Within r2SCAN+rVV10, Ga4PAs3 (Amm2) (-3% biaxial strain in the (001) plane) is found to have a hole mass (harmonic mean over directions) of 0.161 m_e, an energy relative to the unstrained cell of 17.38 meV/atom and a mean in-plane stress, positive in tension of -4.417 GPa.

Within PBE, ZrHfSr2O6 (Fm-3m, #225) is found to have a hole mass (harmonic mean over directions) of 1.278 m_e.

AlIn4P5 (Imm2, #44) (under an applied pressure of 6 GPa) was studied in AM05, where its hole mass (harmonic mean over directions) equals 0.218 m_e.

MoWO6 (P4mm, #99) was studied in r2SCAN (remark: doubtful), where its hole mass (harmonic mean over directions) equals 1.617 m_e.

Within r2SCAN, zinc-blende GaN (F-43m, #216) is found to have a hole mass (harmonic mean over directions) of 0.380 m_e. When GaN (wurtzite, P63mc) is measured, the hole mass is 0.8 m_e.

A nanosheet of MoS2 (under an in-plane biaxial strain of +2.4%) was studied in r2SCAN, where its hole mass (harmonic mean over directions) equals 1.670 m_e, its energy relative to the unstrained cell equals 17.23 meV/atom and its mean in-plane stress, positive in tension equals 3.887 N/m.

Within PBE, Si2CN4 (Aea2, #41) (remark: doubtful) is found to have a hole mass (harmonic mean over directions) of 1.971 m_e.

Within r2SCAN, monoclinic Na2CO3 ((100) in-plane biaxial strain of +3.6%) (remark: doubtful) is found to have a hole mass (harmonic mean over directions) of 3.170 m_e.

Within LDA, AlB3N2As2 (Pmm2, #25) (remark: doubtful) is found to have a hole mass (harmonic mean over directions) of 0.271 m_e.

Within PBEsol, Li9P2N (R-3m) (+3% biaxial strain in the (10-10) plane, other dimensions held) is found to have a hole mass (harmonic mean over directions) of 0.918 m_e, an energy relative to the unstrained cell of 7.653 meV/atom and a mean in-plane stress, positive in tension of 2.337 GPa.

NbInCS (R3m, #160) was studied in r2SCAN, where its hole mass (harmonic mean over directions) equals 0.240 m_e.

Within r2SCAN, Zn5SeTe4 (R3m, #160) is found to have a hole mass (harmonic mean over directions) of 0.247 m_e.

CaGeCl4 (P4/nmm) was studied in optB88-vdW, where its hole mass (harmonic mean over directions) equals 1.276 m_e.

Cd2MgS3 (Pmn21, #31) was studied in LDA, where its hole mass (harmonic mean over directions) equals 0.580 m_e.

Within r2SCAN+D3(BJ), Al2SeS (P-6m2, #187) is found to have a hole mass (harmonic mean over directions) of 0.536 m_e.

CuInS2 (P63/mmc) was studied in MS2 (remark: doubtful), where its hole mass (harmonic mean over directions) equals 0.775 m_e. Experiment gives CuInS2 (roquesite, I-42d) a hole mass of 1.3 m_e (Hall effect).